First-principles data

r2SCAN meta-GGA predicts that PdAl2 in Pnma has a lattice constant a of 5.284 angstrom, a cell parameter along the b axis of 4.190 angstrom and a lattice constant c of 8.086 angstrom. r2SCAN meta-GGA gives Zn on the Ga site ($\mathrm{Zn_{Ga}}$) in trigonal Al1 As2 Ga1 in P$\bar{3}$m1 (1-in-9 replacement) a lattice constant a of 3.781 angstrom, a lattice constant c of 6.021 angstrom, a ⟨d⟩ from the doped site to its 6 NNs of 2.676 angstrom and a per-atom volume change ΔV/V$_{0}$ of -0.206 %. r2SCAN meta-GGA predicts that I substituting for Se (next to 4 Cd) in Cd2ZnS2Se in R3 (1 in 4) has a lattice constant a of 7.148 angstrom, a lattice constant c of 20.48 angstrom, a ⟨d⟩ from the doped site to its 4 NNs of 2.972 angstrom and a per-atom volume change ΔV/V$_{0}$ of 3.399 %. r2SCAN meta-GGA gives Sb on the P site ($\mathrm{Sb_{P}}$) (next to 3 Cu and 6 Mn) in hexagonal Cu9 La2 Mn3 P7 in P$\bar{6}$ (1-in-14 replacement) (remark: not the ground state) a lattice constant a of 9.698 angstrom, a lattice constant c of 3.915 angstrom, a ⟨d⟩ from the doped site to its 9 NNs of 2.747 angstrom and a per-atom volume change ΔV/V$_{0}$ of 2.081 %. GGA-PBEsol gives Ti on the Mn site ($\mathrm{Ti_{Mn}}$) (site 1 of 5) in tetragonal Co1 Fe1 Mn14 in P4/mmm (1-in-28 replacement) (remark: doubtful) a lattice constant a of 4.942 angstrom, a lattice constant c of 6.971 angstrom, a ⟨d⟩ from the doped site to its 12 NNs of 2.574 angstrom and a per-atom volume change ΔV/V$_{0}$ of 1.284 %. r2SCAN meta-GGA predicts that orthorhombic Ir1 Nb2 Pd1 Si2 in Pmc2$_{1}$ has a lattice constant a of 3.780 angstrom, a cell parameter along the b axis of 7.355 angstrom, a lattice constant c of 6.433 angstrom, a ρ of 10.04 g/cm3, a mean nearest-neighbour distance of 2.493 angstrom and a minimum nearest-neighbour distance of 2.390 angstrom. r2SCAN meta-GGA predicts that Cd on the Al site ($\mathrm{Cd_{Al}}$) in trigonal Al2 Ge2 La1 in P$\bar{3}$m1 (1-in-12 replacement) has a lattice constant a of 4.287 angstrom, a lattice constant c of 7.105 angstrom, a ⟨d⟩ from the doped site to its 4 NNs of 2.691 angstrom and a per-atom volume change ΔV/V$_{0}$ of 1.073 %. r2SCAN meta-GGA gives Mn on the Cu site ($\mathrm{Mn_{Cu}}$) (site 2 of 4) in monoclinic Cu3 Ga1 In2 Se6 in C2 (1-in-6 replacement) a lattice constant a of 8.164 angstrom, a cell parameter along the b axis of 11.62 angstrom, a lattice constant c of 12.96 angstrom, a ⟨d⟩ from the doped site to its 4 NNs of 2.540 angstrom and a per-atom volume change ΔV/V$_{0}$ of 2.875 %. r2SCAN meta-GGA predicts that an ultrathin sheet of Br6 Cu2 Sn1 has a lattice constant a of 6.768 angstrom and a thickness d from the bottommost to the topmost atom of 3.100 angstrom. r2SCAN+D3(BJ) predicts that Ga4TeS3 in P3m1 has a lattice constant a of 3.711 angstrom and a lattice constant c of 15.88 angstrom. r2SCAN meta-GGA predicts that Zn on the Al site ($\mathrm{Zn_{Al}}$) in hexagonal Al2 Pt3 Zr1 in P6$_{3}$/mmc (1-in-12 replacement) has a lattice constant a of 4.280 angstrom, a lattice constant c of 12.21 angstrom, a ⟨d⟩ from the doped site to its 7 NNs of 2.638 angstrom and a per-atom volume change ΔV/V$_{0}$ of -0.116 %. r2SCAN meta-GGA gives Mn on the Mo site ($\mathrm{Mn_{Mo}}$) (next to 3 C and 3 N) in trigonal C2 Mo3 N2 Ru1 in P$\bar{3}$m1 (1-in-12 replacement) a lattice constant a of 2.879 angstrom, a lattice constant c of 11.14 angstrom, a ⟨d⟩ from the doped site to its 6 NNs of 2.106 angstrom and a per-atom volume change ΔV/V$_{0}$ of -1.179 %. r2SCAN meta-GGA gives tetragonal Al5 Ir4 Rh1 in P4/mmm a lattice constant a of 2.993 angstrom, a lattice constant c of 14.93 angstrom, a ρ of 12.50 g/cm3, a mean nearest-neighbour distance of 2.585 angstrom and a minimum nearest-neighbour distance of 2.574 angstrom. r2SCAN meta-GGA gives orthorhombic Al1 Ca4 Cu3 in Pmm2 a lattice constant a of 4.233 angstrom, a cell parameter along the b axis of 4.343 angstrom and a lattice constant c of 10.82 angstrom. GGA-PBEsol gives Zr substituting for Y in Y2RuFe3 in P63/mmc (8.33% Zr) a lattice constant a of 5.023 angstrom, a lattice constant c of 8.532 angstrom, a ⟨d⟩ from the doped site to its 16 NNs of 2.984 angstrom and a per-atom volume change ΔV/V$_{0}$ of -0.633 %. HSE06+D3 predicts that a sheet of PH4I in P4/nmm (1 layer) has a lattice constant a of 7.335 angstrom.